First-principles data

Calculations on a complex of a N atom occupying an O lattice site and a Ta atom occupying a Hf lattice site in ordered Hf0.5Zr0.5O2 in Pc (an ordered alloy, in its lowest form at each charge) with DFT (r2SCAN) (remark: not checked against measurements) yield a V_rel (q = 0) of -1.5 Å^3, a biaxial strain coefficient of the formation energy, (001) plane, tensile strain positive, charge state q = 0 of 35 meV/% and a ∂E_form/∂ε for [100] uniaxial loading with free lateral relaxation, tensile strain positive, charge 0 of 9 meV/%.
Calculations on a complex of an Al atom occupying a Si lattice site and a N atom occupying a C lattice site in 4H-SiC (in its lowest form at each charge) with DD-r²SCAN (remark: not checked against measurements) yield a V_rel (q = 0) of 0.4 Å^3, a biaxial strain coefficient of the formation energy, (001) plane, tensile strain positive, charge state q = 0 of -22 meV/%, a dE_f/dε for uniaxial stress ∥ [100] (ε > 0 in tension, q = 0, min. over orientations) of -11 meV/% and a strain derivative of the defect formation energy for uniaxial stress along [100] (tensile strain positive), charge state 0, maximum over defect orientations of -5 meV/%.